First-principles data

## BaSbSe2F (#2)
r2SCAN+rVV10 results
first-order pressure coefficient of the electronic gap: -125 meV/GPa
calculated band-gap deformation potential dE_g/d ln V: 3.20 eV
calculated hydrostatic deformation potential of the lowest direct gap (dE/d ln V): 2.17 eV
bulk modulus of elasticity: 25.6 GPa

## RbAg2TaS4 (#40)
r2SCAN+rVV10 shifted to the HSE06 gap results
long-wavelength index of refraction: 2.24
high-frequency dielectric constant: 5.00
real refractive index (589 nm): 2.37
long-wavelength birefringence: 0.083
Δn(589 nm): 0.092
Abbe number: 11